First-principles data

a Si dangling bond (backed by two Ge and one Si) near the interface of HfO2/SiO2 on Si0.75Ge0.25(001) strained to Si, 0.6 Å into the Si0.75Ge0.25 from interface 4, the lower (001) face of Si0.75Ge0.25 against SiO2, total charge 0, reaction: Si• + H2 → Si-H + H by HSE06 (remark: one path at one site in one model; an end point may not be fully relaxed; this method missed its lab check) => asymptotic reaction energy (separated reactants to separated products) 1.21 eV